Task: estimate the r2SCAN+rVV10 result for Li4BaSb2 in R-3m.
Answer: D_calc 3.95 g/cm^3, decomposition energy ΔEd (compound minus competing phases) -13 meV/atom and E_coh 2.96 eV atom⁻¹

Task: estimate the r²SCAN result for ScPt5 in Cmmm.
Answer: D_calc 18.06 g/cm^3, decomposition energy ΔEd (compound minus competing phases) 6 meV/atom, E_coh 6.16 eV atom⁻¹ and N(EF) 0.95 per eV per atom

Q: What does r2SCAN+rVV10 give for Mn3AlN in Pm-3m?
A: The D_calc is 5.67 g/cm^3, the decomposition energy ΔEd (compound minus competing phases) is 224 meV/atom, the E_coh is 4.23 eV atom⁻¹ and the N(EF) is 0.23 per eV per atom.

Task: estimate the r²SCAN result for Pd2GaSi in P21.
Answer: D_calc 8.98 g/cm^3, decomposition energy ΔEd (compound minus competing phases) 68 meV/atom, E_coh 4.44 eV atom⁻¹ and N(EF) 0.32 per eV per atom

Task: estimate the r²SCAN result for Ti9O2N4 in P-3c1.
Answer: D_calc 5.17 g/cm^3, decomposition energy ΔEd (compound minus competing phases) 42 meV/atom, E_coh 6.31 eV atom⁻¹ and N(EF) 0.42 per eV per atom

Task: estimate the r²SCAN result for TiCoGe in P-62m.
Answer: D_calc 7.27 g/cm^3, decomposition energy ΔEd (compound minus competing phases) -16 meV/atom, E_coh 5.00 eV atom⁻¹ and N(EF) 0.29 per eV per atom

Q: What does GGA-PBEsol give for Re2BC in P-3m1?
A: The D_calc is 16.27 g/cm^3, the decomposition energy ΔEd (compound minus competing phases) is 29 meV/atom and the N(EF) is 0.26 per eV per atom.

Task: estimate the r²SCAN result for Sc6Co16Si7 in Fm-3m.
Answer: D_calc 6.38 g/cm^3, decomposition energy ΔEd (compound minus competing phases) -11 meV/atom, E_coh 5.11 eV atom⁻¹ and N(EF) 0.67 per eV per atom